Task: estimate the PBE0-D3(BJ)//ωB97X-D3(BJ) result for gaseous Hf(SiCl3)Cl3 (name: trichloro(trichlorosilyl)hafnium) (remark: not checked against measurements).
Answer: IE_v 9.71 eV, adiabatic ionization energy (rearranged cation) 8.56 eV, vertical electron affinity (VEA) 1.59 eV, adiabatic electron affinity 1.97 eV and first VDE of the corresponding monoanion 2.60 eV

Q: What does transition-state theory on rev-vdW-DF2//r2SCAN+rVV10 give for the reaction Hf(NMe2)4 → Hf(NMe2)3* + NMe2* (Hf(NMe2)4 = tetrakis(dimethylamido)hafnium) at a full inhibitor layer of 3-hexyne (bound by hexyne → C6H9* + ½ H2; 3.0 per nm²), less one molecule per cell, on clean Pt(111) (surface cell area 1.67 nm², p = 10 Pa) (remark: not checked against measurements; an unconfirmed saddle; the product can fall back, so it assumes a further step that takes 1 s; with estimated vibrations)?
A: The log₁₀ of the net reaction rate per surface site (s⁻¹) at 150 °C, side reactions ignored is -28.4, the log₁₀ of the net reaction rate per surface site (s⁻¹) at 250 °C, side reactions ignored is -26.5 and the log₁₀ of the net reaction rate per surface site (s⁻¹) at 350 °C, side reactions ignored is -25.1.

Task: estimate the HSE06 on r2SCAN geometries result for an H atom (neighbours Zn at 1.67 Å (which has 3 O), In at 1.87 Å (5 O); nearest O at 2.31 and 2.60 Å) at an O vacancy holding one H (charge -1; as H on metal; the missing O was bonded to 2 In and 2 Zn; nearest metals In at 1.3 Å, In at 1.7 Å, In at 2.8 Å, Zn at 3.8 Å and Ga at 3.8 Å) in amorphous phase of In-Ga-Zn-O with 3:1:2 cation stoichiometry (remark: such values missed their lab check, which had only other elements; a learned potential made the glass; metals trap two of the electrons, and in HSE06 such forms are almost never as stable as charge +1).
Answer: ²H quadrupole coupling C_Q (eQV_zz/h) 0.079 MHz and quadrupolar asymmetry parameter η_Q 0.16

Task: estimate the LDA result for cation–anion codoped Pca2₁ HfO2 (Nb on 3.12% of cation sites, N on 1.56% of anion sites) (zero stress, single Hf31NbO63N SQS, single domain, axis 1 ∥ long axis, axis 3 ∥ P (fluorite reference)) (remark: not checked against measurements).
Answer: piezoelectric tensor element e33 -1.43 C/m2, piezoelectric tensor element e31 -1.38 C/m2, piezoelectric tensor element e32 -1.42 C/m2, piezoelectric tensor element e15 -0.20 C/m2 and piezoelectric tensor element e24 0.75 C/m2